Calculated properties

Calculations on HCOO on acac-precovered Ru(0001) (2.5 acac/nm²) (1.59 nm² cell, acac: acetylacetonate) with rev-vdW-DF2 (remark: this method missed its lab check on clean surfaces) yield a formation energy w.r.t. H2O(g) + CH4(g) + H2(g) of 0.62 eV.